tetragonal Pt2Pd9Cu (space group P4/mmm), cadmium incorporated on the palladium sublattice (site 4 of 4), 5.56% Cd by HSE06 => average DOS within approximately ±0.4 eV of the Fermi level 0.868 states/eV per atom